Na2K2PoTe [P4/nmm] by PET-MAD-S 1.6+D3(BJ) (machine-learned potential) -> formation energy -1.17 eV atom⁻¹